Computed values

1. amorphous InGaZnO4 of low density (4.75 g/cm³), O atom (bonded to 1 In, 1 Ga and 1 Zn; 3.29 Å from the defect) at an O vacancy (charge 0; the missing O was bonded to 2 In and 1 Ga; nearest metals In at 1.5 Å, Ga at 1.7 Å, Zn at 2.5 Å, In at 2.7 Å and Ga at 3.0 Å): HSE06 on r²SCAN geometries (remark: such values missed their lab check; a learned potential made the glass; includes a lasting rearrangement of the glass) nuclear quadrupole coupling constant C_Q of ¹⁷O 5.24 MHz
2. amorphous Ga-Zn mixed oxide with a molar Ga-to-Zn ratio of 5:1, O atom (bonded to 2 Ga and 1 Zn; 2.70 Å from the defect) at interstitial H (charge -1; as a hydroxyl; nearest metals Zn at 2.5 Å, Ga at 2.5 Å, Ga at 2.6 Å, Ga at 2.6 Å and Ga at 2.8 Å): HSE06 on r²SCAN geometries (remark: such values missed their lab check; a learned potential made the glass; metals trap two of the electrons) nuclear quadrupole coupling constant C_Q of ¹⁷O 6.02 MHz
3. amorphous Ga-Zn mixed oxide with a molar Ga-to-Zn ratio of 1:5, O atom (bonded to 2 Ga and 1 Zn; 2.51 Å from the defect) at an O vacancy holding one H (charge -1; as H on metal; the missing O was bonded to 1 Ga and 3 Zn; nearest metals Ga at 1.6 Å, Zn at 1.8 Å, Zn at 2.1 Å, Zn at 2.7 Å and Ga at 3.2 Å): r²SCAN (remark: such values missed their lab check; a learned potential made the glass; metals trap two of the electrons, and in HSE06 such forms are almost never as stable as charge +1) nuclear quadrupole coupling constant C_Q of ¹⁷O 5.01 MHz, asymmetry parameter η of the electric field gradient tensor 0.86
4. amorphous phase of In-Ga-Zn-O with 1:1:2 cation stoichiometry, O atom (bonded to 1 In, 1 Ga and 2 Zn; to 1 In and 2 Zn without the defect; 2.49 Å from the defect) at an O vacancy with one H 4.8 Å away (charge -1; as H on metal; the missing O was bonded to 1 In and 2 Zn; the metals nearest to the vacant site are In at 1.4 Å, Zn at 2.0 Å, Zn at 2.5 Å, Zn at 3.1 Å and Zn at 3.3 Å): LAK on r²SCAN geometries (remark: such values missed their lab check; a learned potential made the glass; metals trap two of the electrons, and in HSE06 such forms are almost never as stable as charge +1) nuclear quadrupole coupling constant C_Q of ¹⁷O -1.52 MHz
5. amorphous In-Zn mixed oxide with a molar In-to-Zn ratio of 5:1, O atom (bonded to 3 In at 2.03 to 2.11 Å), non-defective cell, melt-quench realization 5: LAK on r²SCAN geometries (remark: such values missed their lab check; a learned potential made the glass) nuclear quadrupole coupling constant C_Q of ¹⁷O 2.53 MHz
6. amorphous In-Ga mixed oxide with a molar In-to-Ga ratio of 3:1, O atom (bonded to 3 In and 1 Ga; 2.94 Å from the defect) at an O vacancy (charge +2; the missing O was bonded to 3 In and 1 Ga; nearest metals In at 2.1 Å, Ga at 2.4 Å, In at 2.5 Å, In at 2.7 Å and Ga at 3.3 Å): HSE06 on r²SCAN geometries (remark: such values missed their lab check; a learned potential made the glass) nuclear quadrupole coupling constant C_Q of ¹⁷O 1.99 MHz
7. amorphous In-Zn mixed oxide with a molar In-to-Zn ratio of 1:5, O atom (bonded to 2 In and 2 Zn; 2.76 Å from the defect) at interstitial H (charge -1; as a hydroxyl; nearest metals Zn at 2.4 Å, Zn at 2.4 Å, Zn at 2.6 Å, Zn at 2.8 Å and In at 2.9 Å): LAK on r²SCAN geometries (remark: such values missed their lab check; a learned potential made the glass; it may ionize in a larger cell; metals trap two of the electrons, and in HSE06 such forms are almost never as stable as charge +1) nuclear quadrupole coupling constant C_Q of ¹⁷O -1.32 MHz
8. amorphous In-Ga-Zn oxide (In:Ga:Zn = 1:2:1), O atom (bonded to 2 In and 2 Ga at 2.01 to 2.34 Å), defect-free, quenched sample 7: LAK on r²SCAN geometries (remark: such values missed their lab check; a learned potential made the glass; the sign means little, as η is near 1) nuclear quadrupole coupling constant C_Q of ¹⁷O -1.66 MHz
9. amorphous In-Ga-Zn oxide (In:Ga:Zn = 5:1:6), O atom (of a hydroxyl; neighbours Zn at 1.99 Å (which has 4 O), Zn at 1.99 Å (4 O), In at 2.49 Å (4 O); H at 0.971 Å; 0.97 Å from the defect) at interstitial H (charge -1; as a hydroxyl; nearest metals Zn at 2.4 Å, Zn at 2.4 Å, In at 2.6 Å, In at 2.7 Å and Ga at 3.1 Å): r²SCAN (remark: such values missed their lab check; a learned potential made the glass; it may ionize in a larger cell; metals trap two of the electrons, and in HSE06 such forms are almost never as stable as charge +1) nuclear quadrupole coupling constant C_Q of ¹⁷O -6.28 MHz, asymmetry parameter η of the electric field gradient tensor 0.45
10. amorphous phase of In-Ga-Zn-O with 2:3:1 cation stoichiometry, O atom (bonded to 2 In and 2 Ga; 3.03 Å from the defect) at interstitial H (charge -1; as a hydroxyl; nearest metals Ga at 2.3 Å, Ga at 2.3 Å, Ga at 2.7 Å, In at 2.8 Å and In at 2.9 Å): HSE06 on r²SCAN geometries (remark: such values missed their lab check; a learned potential made the glass; metals trap two of the electrons, and in HSE06 such forms are almost never as stable as charge +1) nuclear quadrupole coupling constant C_Q of ¹⁷O -1.92 MHz
11. amorphous In-Ga-Zn oxide (In:Ga:Zn = 1:4:1), O atom (bonded to 2 Ga and 1 Zn; 3.03 Å from the defect) at an O vacancy holding two H (charge +2; as one H on metal and a hydroxyl; the missing O was bonded to 1 In, 1 Ga and 2 Zn; nearest metals Zn at 1.9 Å, Zn at 2.0 Å, Ga at 2.2 Å, In at 2.4 Å and Ga at 3.5 Å): r²SCAN (remark: such values missed their lab check; a learned potential made the glass; the structure isn't a minimum in HSE06) nuclear quadrupole coupling constant C_Q of ¹⁷O 3.86 MHz, asymmetry parameter η of the electric field gradient tensor 0.87
12. amorphous In-Ga mixed oxide with a molar In-to-Ga ratio of 1:2, O atom (bonded to 2 In and 1 Ga; 2.75 Å from the defect) at an O vacancy holding one H (charge +1; as H on metal; the missing O was bonded to 2 In and 1 Ga; nearest metals Ga at 1.7 Å, In at 2.1 Å, In at 2.3 Å, Ga at 3.4 Å and Ga at 3.5 Å): LAK on r²SCAN geometries (remark: such values missed their lab check; a learned potential made the glass) nuclear quadrupole coupling constant C_Q of ¹⁷O 5.57 MHz